First-principles data

## YSc₆GaN₈ (space group No. 25)
DFT (PBE) results
remark: doubtful: the gap is so narrow that the bands may be inverted
directional harmonic mean hole mass ⟨1/mh*⟩⁻¹: 0.355 m_e

## In₃AlGa₂P₆ (space group No. 157)
r²SCAN+D3(BJ) results
directional harmonic mean hole mass ⟨1/mh*⟩⁻¹: 0.291 m_e

## Ga2YB3N6 (space group P3m1)
DFT (PBE) results
directional harmonic mean hole mass ⟨1/mh*⟩⁻¹: 0.602 m_e

## TaNb₃N₄ (space group No. 25), -3% strain applied along the [010] axis
SCAN results
remark: doubtful
directional harmonic mean hole mass ⟨1/mh*⟩⁻¹: 0.808 m_e